{"formula": "bare Rh(111) slab", "case": "surface Rh atom (bonded to 9 Rh, and to C of the adsorbate; 0.1 Å above the adsorbate-free surface's top heavy atom; one of 3 alike) beside reacted COS (split into CO (on Rh) and S (on Rh)), coverage 1.01 per nm²", "xc": "r2SCAN ΔSCF on r2SCAN+rVV10 geometries", "remark": "its lab check passed, but had no case like this; other products may be lower", "Rh 3d5/2 binding energy (referenced to the Fermi level, calibrated to one measured line) [eV]": 306.90, "Rh 3d5/2 chemical shift referenced to the substrate's own Rh 3d5/2 line [eV]": -0.32, "Rh 3d5/2 CLS in the initial-state approximation, relative to the substrate peak [eV]": -0.44, "Rh 3d5/2 final-state shift vs. the substrate line [eV]": 0.12}